DFT results

According to HSEsol, orthorhombic CuSm2BaO5 in #62 has a ΔH_f of -2.84 eV per atom. According to B3LYP, YbB6 in Pm-3m has a ΔH_f of -0.47 eV per atom.